Calculated properties

Ba2UO2(PO4)2 (P-1, No. 2), positive charge carriers (holes) / HSE06 with spin–orbit coupling (remark: The holes are so heavy that they may hop rather than move in bands, which the calculation assumes) / S at carrier concentration 1e+18 cm⁻³ and T = 300 K: 682 μV K⁻¹ / S at carrier concentration 1e+19 cm⁻³ and T = 300 K: 483 μV K⁻¹ / S at carrier concentration 1e+20 cm⁻³ and T = 300 K: 285 μV K⁻¹ / S at carrier concentration 1e+21 cm⁻³ and T = 300 K: 85 μV K⁻¹
SrAu2O4 (I4_1/a, No. 88), mobile electrons / r2SCAN with spin–orbit coupling / S at carrier concentration 1e+18 cm⁻³ and T = 300 K: -668 μV K⁻¹ / S at carrier concentration 1e+19 cm⁻³ and T = 300 K: -469 μV K⁻¹ / S at carrier concentration 1e+20 cm⁻³ and T = 300 K: -272 μV K⁻¹ / S at carrier concentration 1e+21 cm⁻³ and T = 300 K: -93 μV K⁻¹
BaAsS3 (P2_1/c, No. 14), positive charge carriers (holes) / HSE06 with spin–orbit coupling / S at carrier concentration 1e+18 cm⁻³ and T = 300 K: 696 μV K⁻¹ / S at carrier concentration 1e+19 cm⁻³ and T = 300 K: 498 μV K⁻¹ / S at carrier concentration 1e+20 cm⁻³ and T = 300 K: 303 μV K⁻¹ / S at carrier concentration 1e+21 cm⁻³ and T = 300 K: 124 μV K⁻¹
La2TeS2 (P-3m1, No. 164), positive charge carriers (holes) / HSE06 with spin–orbit coupling / S at carrier concentration 1e+18 cm⁻³ and T = 300 K: 454 μV K⁻¹ / S at carrier concentration 1e+19 cm⁻³ and T = 300 K: 268 μV K⁻¹ / S at carrier concentration 1e+20 cm⁻³ and T = 300 K: 137 μV K⁻¹ / S at carrier concentration 1e+21 cm⁻³ and T = 300 K: 62 μV K⁻¹